formation of OsO3(NH2NH)(OH) from OsO4 and N2H4 via gas-phase addition; r2SCAN-D4//ωB97X-D3(BJ) (remark: not checked against measurements; a species has a lower, rearranged form); ΔrH(298 K): 28.2 kJ/mol
gas-phase abstraction NbH3Cp2 + CH3 → NbH2Cp2 + CH4; PW6B95-D3(BJ)//ωB97X-D3(BJ) (remark: the same calculation in ωB97M-V missed its lab check on activation energies); 298 K activation enthalpy for the doublet channel measured from the separated-reactant asymptote: -0.4 kJ/mol
single Mg atom adsorbed on a suspended 2H-MoSe2 monolayer; HSE06 hybrid DFT; upper limit of the stable charge-state range: 1 e; most negative stable charge state: 0.00 e
amorphous In-Zn-O with In:Zn = 5:1, O atom (bonded to 4 In; 3.49 Å from the defect) at an O vacancy holding one H (charge +1; as H on metal; the missing O was bonded to 3 In; nearest metals In at 2.0 Å, In at 2.3 Å, In at 2.3 Å, Zn at 3.0 Å and In at 3.4 Å); HSE06 on r2SCAN geometries (remark: such values missed their lab check; a learned potential made the glass); ¹⁷O quadrupolar coupling constant C_Q: 2.70 MHz
Ru(CO)5* on Al-terminated RuAl(100) precovered with 14.9 Al*/nm², supercell area of 1.61 nm²; r2SCAN+rVV10//rev-vdW-DF2 (remark: the same calculation in rev-vdW-DF2 missed its lab check on clean surfaces; an adsorbed state may be short-lived; the layer is metastable); adsorbate binding energy (negative = attractive): -2.79 eV; adsorption energy difference from the bare surface (positive if weaker): -0.49 eV
a single Mo adatom at a close-packed step of Nb(110); transition-state theory on PBEsol (remark: the same calculation in r2SCAN+rVV10 missed its lab check on barriers; the adatom is metastable, as it's lower once it enters or rearranges the surface); step-edge diffusion hop rate per path along the lower side of the step at 25 °C: 400000 s⁻¹; step-edge diffusion hop rate per path along the lower side of the step at 100 °C: 8.9e+06 s⁻¹; step-edge diffusion hop rate per path along the lower side of the step at 250 °C: 3e+08 s⁻¹; step-edge diffusion hop rate per path along the lower side of the step at 400 °C: 2.1e+09 s⁻¹
wurtzite GaN (0001) slab model (space group P63mc, 6 cation layers, no substrate), (2×2) surface cell, NH2⁻ on the positive face and H⁺ on the negative face, 2 of each added per 35 Å²; LDA on r2SCAN+rVV10 geometries (remark: not checked against measurements; unsure, as the film's gap is nearly or fully closed in r2SCAN+rVV10; sensitive to the arrangement of H); vacuum level on the side the polarization points toward minus that on the opposite side: -3.06 eV
sapphire (Al2O3), Ca_Al-H_i pair, minimum-energy configuration at every charge state; r2SCAN meta-GGA (remark: not checked against measurements); relaxation volume (charge state +2, electron reservoir at the VBM): 16.9 Å^3; relaxation volume for q = +2, EF at the CBM: 32.8 Å^3
amorphous InGaZnO_x (In/Ga/Zn molar ratio 1/2/1), In atom (with a share of the trapped electrons; neighbours O at 2.10, 2.19, 2.25 and 2.30 Å; nearest metal Ga at 2.67 Å; 1.52 Å from the defect) at an O vacancy with one H 3.5 Å away (charge -1; as H on metal; the missing O was bonded to 1 In and 2 Ga; the metals nearest to the vacant site are In at 1.5 Å, Ga at 1.7 Å, In at 2.6 Å, Ga at 2.9 Å and Ga at 3.2 Å); LAK ΔSCF on r2SCAN geometries (remark: not checked against measurements; a learned potential made the glass; metals trap two of the electrons, and in HSE06 such forms are almost never as stable as charge +1; without the cell's charged background, about 0.2 eV higher per unit of positive charge); XPS chemical shift ΔEb of the In 3d level relative to its mean in the defect-free film: -0.86 eV
Ni(CH2CHCH2)2(ads) on (Al,Ni)-terminated NiAl(110) (Ni precoverage = 22.4 atoms/nm²), supercell area of 0.94 nm²; rev-vdW-DF2 (remark: this method missed its lab check on clean surfaces; the surface itself rearranges; the layer rearranges into a higher form than its reference, and a lower one may exist; an adsorbed state may be short-lived; it binds differently on the clean surface); adsorption energy difference from the bare surface (positive if weaker): -2.40 eV
anatase TiO2(001) after O-to-F exchange of 5.5 O atoms/nm² (2 F per O removed), starting from the clean surface, removal of one surface atom as TiF4(g), 1.28 nm² supercell; r2SCAN+rVV10 (remark: not checked against measurements; an upper bound; the starting surface has a lower form); lowest removal energy found among the sites, with any ligands supplied by the surface: 3.89 eV
O vacancy with added H and Cl near the interface of SiO2 on Si(001) (model 2), in the silicon, 0.8 Å away from interface 1; HISS (remark: one site in one model; a metastable level in HSE06; the same calculation in HSE06 missed its lab check); (+2/+1) charge transition level above the Si VBM: 0.32 eV